gas-phase conversion of SiH(CH3)3 to SiH(CH3)2(OCH3) via protonolysis by CH3OH with release of CH4 by transition-state theory with Eckart tunneling on ωB97M-V//ωB97X-D3(BJ) (remark: this method missed its lab check on rates) → log10 of the reaction probability per collision (100 °C, high-pressure limit) -28.8, log10 of the reaction probability per collision (200 °C, high-pressure limit) -23.8, log10 of the reaction probability per collision (300 °C, high-pressure limit) -20.5, log10 of the reaction probability per collision (400 °C, high-pressure limit) -18.2
a free-standing (110) film of 10 cation layers cut from rock salt (Fm-3m) MgO, 2×2 cell, with 1 × (O replaced by 2 Cl) on each face per 50 Å² cell by one-shot HSE06 on r²SCAN+rVV10 orbitals and geometries (remark: this method missed its lab check; the k-mesh can miss a band edge) → ionisation energy (from the bulk band edge, mean of both faces) 7.87 eV
gaseous HCOCl⁻, doublet, in loosely held pieces, anion of: formyl chloride by ωB97X-D3(BJ) → Hirshfeld charge on the C atom -0.03 e, Hirshfeld charge on the O atom -0.24 e, Hirshfeld charge on the H atom 0.05 e, Hirshfeld charge on the Cl atom -0.78 e, Hirshfeld spin population on the C atom 0.57, Hirshfeld spin population on the O atom 0.28
β-Si3N4(0001) surface terminated with 6.0 NH2 and 6.0 NH per nm², band of the C-O stretch of CO bonded to Mo (the lower in wavenumber of 2 such; 4 modes per cell) at the reacting site after the step Mo(CO)6 → Mo(CO)5* + CO, lateral cell size 1.5 nm² by r²SCAN+rVV10 (remark: such values missed their lab check in r2SCAN+rVV10; the product may have lower forms) → harmonic wavenumber (intensity-weighted mean) 2014 cm-1, harmonic wavenumber with D in place of H 2014 cm-1
α-Al2O3, W(i), charge +1, spin 1/2, about Ci symmetry, nucleus: Al with 6 O at 1.83 to 1.98 Å, 3.69 Å from the atom with the most spin, mean of 2 alike by PBEsol on HSE06 geometries → net spin on the atom (in its Voronoi cell) 0.001 electrons
bare Ru(0001), surface Ru atom (bonded to 9 Ru, and to O of the adsorbate; level with the adsorbate-free surface's top heavy atom) beside reacted HCOOH (split into CHO2 (on Ru) and H (on Ru)), coverage 0.99 per nm² by r²SCAN+rVV10 (remark: other products may be lower) → shortest bond length Ru-Ru 2.59 Å, longest bond length Ru-Ru 2.76 Å, bond length Ru-O (to the adsorbate) 2.16 Å
the reaction Al(C2H5)Br2* → Al(C2H5)Br* + Br* on Al-terminated Al3Ti(110) by rev-vdW-DF2 (remark: this method missed its lab check; the top lies below the separated reactants or products) → activation barrier from the adsorbed reactant 0.10 eV, energy of the transition state relative to the gas-phase reactant -1.83 eV
amorphous In-Ga-Zn oxide (In:Ga:Zn = 1:3:2), O atom (bonded to 1 In, 2 Ga and 1 Zn; 3.57 Å from the defect) at interstitial H (charge -1; as H on metal; nearest metals Zn at 1.6 Å, Ga at 2.2 Å, Zn at 2.7 Å, Ga at 2.9 Å and In at 3.0 Å) by DFT-r2SCAN (remark: such values missed their lab check; a learned potential made the glass; usually not the lowest form at this charge) → quadrupole coupling C_Q of ¹⁷O -1.80 MHz, field-gradient asymmetry η 0.67